Au₆Si (space group P4/mmm) / BEEF-vdW (remark: without LO-TO splitting) / top optical phonon 244 cm⁻¹
InMoNbC (space group P3̄m1) / PBEsol (remark: without LO-TO splitting) / top optical phonon 662 cm⁻¹
Ta₂Zr₂CN₃ (space group Imm2) / SevenNet-l3i5 (machine-learned potential) (remark: without LO-TO splitting) / top optical phonon 550 cm⁻¹
Ge₂H₆O₂Se (space group Cmcm) / r2SCAN+D3(BJ)-ATM (remark: without LO-TO splitting) / top optical phonon 2226 cm⁻¹
Be₂Sn₂P₃Bi (space group C2) / PBEsol (remark: without LO-TO splitting) / top optical phonon 576 cm⁻¹
FeCo3Pt3 (space group Cm) / EAM (force field) (remark: without LO-TO splitting) / top optical phonon 264 cm⁻¹
CrBaS₂O₈ (space group R3̄) / MACE-MPA-0 (machine-learned potential) (remark: without LO-TO splitting) / top optical phonon 1063 cm⁻¹
Ag₃Ca₄Ge (space group R3̄m) / SevenNet-l3i5 (machine-learned potential) (remark: without LO-TO splitting) / top optical phonon 172 cm⁻¹
V₇Nb₆ (space group R3̄m) / PET-OMat-S (machine-learned potential) (remark: without LO-TO splitting) / top optical phonon 323 cm⁻¹
C32H22Br2O2 (space group P-1) / HSE06+D3(BJ) (remark: without LO-TO splitting) / top optical phonon 3234 cm⁻¹
cubic Na3SbSe4 (space group I-43m) / PBEsol (remark: without LO-TO splitting) / top optical phonon 248 cm⁻¹
PdSnS (space group Pca21) / PET-OMat-S (machine-learned potential) (remark: without LO-TO splitting) / top optical phonon 294 cm⁻¹
AuRhBa₄ (space group C2/m) / HSE06 (remark: without LO-TO splitting) / top optical phonon 98 cm⁻¹
Sn₄Au₃CuLa₂ (space group P4̄m2) / MACE-MPA-0 (machine-learned potential) (remark: without LO-TO splitting) / top optical phonon 178 cm⁻¹
InBiS2 (space group P2/c) / PET-MAD-S 1.6 (machine-learned potential) (remark: without LO-TO splitting) / top optical phonon 319 cm⁻¹
La₂SrS₂F₄ (space group I4/mmm) / SevenNet-0+D3(BJ) (machine-learned potential) (remark: without LO-TO splitting) / top optical phonon 347 cm⁻¹
SnZn₄S₅ (space group R3̄m) / MACE-MPA-0 (machine-learned potential) (remark: without LO-TO splitting) / top optical phonon 273 cm⁻¹
CoCu2Ti4 (space group R-3m) / EAM (force field) (remark: doubtful: it relaxed to a cell whose proportions differ from the given one's by over 8%; without LO-TO splitting) / top optical phonon 295 cm⁻¹
Mg₃CdO₄ (space group Pmm2) / MACE-MPA-0 (machine-learned potential) (remark: without LO-TO splitting) / top optical phonon 530 cm⁻¹
NiPt₆ReMn (space group Fmm2) / PET-OMat-S (machine-learned potential) (remark: without LO-TO splitting) / top optical phonon 243 cm⁻¹
Mg₃Hg₂S₄Se (space group I4̄m2) / PBEsol (remark: without LO-TO splitting) / top optical phonon 362 cm⁻¹
Ti3Ag2Al (space group P4/mmm) / EAM (force field) (remark: without LO-TO splitting) / top optical phonon 266 cm⁻¹
C₁₄H₁₄B₂N₂O₁₂Pt (space group P1̄), P = 6 GPa / rVV10 (remark: doubtful: the cell isn't fully relaxed; without LO-TO splitting) / top optical phonon 3419 cm⁻¹
MoTiGe₂Si₂ (space group F222) / PBEsol (remark: without LO-TO splitting) / top optical phonon 397 cm⁻¹